DFT-r2SCAN predicts that Al1 In3 O6 in Cm has a volume of 12 Å^3/atom.
DFT-PBE predicts that Ga(Si) (site 2 of 6) in C5 Ge1 Si6 in Cm (x_Ga = 8.33%) has an average DOS within approximately ±0.4 eV of the Fermi level of 0.057 states/eV per atom.
r2SCAN+SOC gives Mo1 N2 W1 in P3m1 an average DOS within approximately ±0.4 eV of the Fermi level of 0.639 states/eV per atom.
DFT-PBEsol predicts that Sb substituting for Ge in Si7Ge in P-43m (1 in 4) has a substitution energy of 0.9 eV.
DFT-PBEsol gives Fe in Fm-3m a unit-cell edge length a of 3.404 Å. In the lab, it shows a = 3.59 Å (γ, fcc).
rev-vdW-DF2 gives a two-dimensional (2D) nanosheet of Pt1 S2 Se2 Zr1 in Pm (1L) (remark: doubtful) an E_vac − E_CBM of 5.0 eV.
PET-MAD-S 1.6 (machine-learned potential) predicts that Hf2TiC3 in P-3m1 has a formation energy from the elements of -1.1 eV atom⁻¹.
DFT-PBEsol predicts that the (11-20) facet of CuPt-ordered InGaAs2 (film thickness 6.2 Å) has a valence band maximum below the vacuum level of 5.0 eV.
DFT-r2SCAN predicts that the (100) surface of Nb2S5 in C2 (15.6 Å film) has a valence band maximum below the vacuum level of 6.5 eV.
DFT (LDA) predicts that the (0 1 0) facet of Ge1 Mo1 Si3 W1 in Amm2 (film thickness 6.9 Å) has an electron work function of 4.4 eV.
r2SCAN+rVV10 predicts that the (0 1 0) facet of Ge2 Ni1 Pt1 in Pmc21 (film thickness 6.1 Å) has an average DOS within approximately ±0.2 eV of the Fermi level of 0.609 states/eV per atom.
DFT-PBE gives the (1 0 0) facet of Al4 Cu1 Ti1 in P4/nmm (film thickness 4.0 Å) a surface formation energy of 1.0 J/m².